5-layer stack of MoS2 in AbA BcB CbC BcB CaC stacking, registry given bottom first, anions in caps by HSE06 on r2SCAN+rVV10 geometries (remark: not checked against measurements) => E_v(Γ) vs. top-surface vacuum level -5.817 eV, share of the VBM partial charge density in layer 1 from the bottom 4 %, share of the VBM partial charge density in layer 2 from the bottom 22 %, share of the VBM partial charge density in layer 3 from the bottom 35 %, share of the VBM partial charge density in layer 4 from the bottom 30 %, share of the VBM partial charge density in layer 5 from the bottom 9 %
diamond cubic Si (Fd-3m), Sc on Si's site, charge -1, no free-carrier scattering, 1e20 defects/cm³, 300 K, relaxation-time approximation by r2SCAN + T-matrix and Boltzmann transport (remark: this method missed its lab check on dopants that give free carriers; its structure depends on the supercell's size) => frequency below which phonons contribute 50% of κ_L 1.5 THz, phonon MFP at 50% thermal conductivity accumulation 990 nm
titanium monosilicide (Pnma, #62), C-on-Si substitution by RPBE + defect scattering theory (remark: not checked against measurements; only the initial slope, as a whole at.% may add far less) => orientationally averaged specific residual resistivity (dilute limit) 7.43 μΩ cm per at.%
bare C54 TiSi2(001) surface, reaction [C5H7O2]* + Ru(tmm)(CO)3 → [C5H7O2]Ru(tmm)(CO)2* + CO (Ru(tmm)(CO)3 = tricarbonyl(trimethylenemethane)ruthenium) at a full inhibitor layer of acetylacetone (enol) (bound by Hacac → C5H7O2* + H*; 2.6 per nm²), less one molecule per cell,, supercell area of 1.57 nm² by r2SCAN+rVV10 (remark: not checked against measurements; the slab has a lower form) => reaction energy to the adsorbed products, relative to the separated reactants -0.87 eV
substitutional N at the O site in low-density amorphous InGaZnO4 (ρ = 4.75 g/cm³), O site originally coordinated by three Zn at 1.95, 2.00 and 2.05 Å and one In at 2.06 Å by HSE06 (relaxed in HSE06) (remark: a learned potential made the glass; not checked against measurements, and a related check on crystals missed; one site in one model) => (1+/0) defect level below the bottom of the conduction band 0.71 eV, (0/1-) defect level below the bottom of the conduction band 0.87 eV, (1+/1-) defect level above the top of the valence band 1.85 eV, (1+/0) defect level above the top of the valence band 1.93 eV, (0/1-) defect level above the top of the valence band 1.77 eV
rutile-type TiO2–SnO2 superlattice with (100) interfaces, unstressed stack of alternating 2- and 2-cation-plane slabs, Pc space group, ideal rutile coordinate system by r2SCAN+rVV10 (remark: not checked against measurements; undoped rutile TiO2 comes out much too soft) => mean Ti polar displacement along the a axis 0.000 Å, average Ti polar off-centering along b 0.009 Å, mean polar off-centring of titanium along the c axis 0.142 Å
nonpolar o-phase (Pbcn) HfO2 (101) film with 7 layers of metal ions and vacuum on both sides, Miller indices referred to a 4.9 × 5.7 × 5.2 Å cell, clean surface by r2SCAN+rVV10 (remark: not checked against measurements) => magnitude of the in-plane cation–anion polar displacement at the film center 0.087 Å, absolute out-of-plane polar displacement of the cations with respect to the anions at mid-film 0.005 Å
polar orthorhombic ZrO2 (space group Pca2_1) with 12.5% of the cations replaced by Gd and 12.5% by Ta, fully relaxed Zr24Gd4Ta4O64 supercell, one special quasi-random structure by r2SCAN+rVV10 => effective coordination number (ECN) of O 3.3, average bond length l_av of O 2.138 Å
O vacancy in the vicinity of the a-InGaZnO4/a-SiO2 interface, 3-coordinated site (all In) in amorphous InGaZnO4, 1.2 Å away from interface 2 by HSE06 (remark: one site in one model) => total spin magnetic moment (q = 0) 0.00 μ_B, shortest distance between In atoms on opposite sides of the vacancy, charge state 0 2.79 Å
bare Ge(100), with buckled dimers (p(2×2)), surface Ge atom (bonded to 3 Ge, and to N of the adsorbate; 0.6 Å below the adsorbate-free surface's top heavy atom) beside reacted NF3 (split into F2N (on Ge) and F (on Ge)), coverage 0.78 per nm² by r2SCAN+rVV10 (remark: other products may be lower) => shortest Ge-Ge bond distance 2.45 Å, d_max(Ge–Ge) 2.51 Å, Ge–N bond length to the adsorbate 1.98 Å
amorphous In-Ga-Zn oxide (In:Ga:Zn = 4:1:1), O atom (bonded to 2 In and 2 Zn; 3.45 Å from the defect) at interstitial H (charge +1; as a hydroxyl; nearest metals In at 2.6 Å, Zn at 2.6 Å, In at 2.7 Å, In at 2.8 Å and Ga at 3.2 Å) by r2SCAN (remark: such values missed their lab check; a learned potential made the glass) => ¹⁷O C_Q 1.99 MHz, EFG asymmetry parameter η 0.41
Ge in place of one Al atom 4.9 Å below the Al/Sc-terminated Al3Sc(111) surface by rev-vdW-DF2 => perpendicular height of germanium measured from the outermost atoms of the clean surface -4.93 Å, Ge displacement from the ideal lattice site 0.01 Å, closest germanium–scandium contact distance 2.80 Å, closest germanium–aluminum contact distance 2.92 Å, partial charge on Ge from Bader analysis -1.28 e, largest shift in a host atom's position 0.08 Å